Crystal  Symmetry  Method  net magnetic moment μ [μ_B/atom]
BaLa3As3S  Cmcm  r2SCAN  0.00
Ti₃Fe₃GaSi₂  P6̄2m, hexagonal  r2SCAN  0.00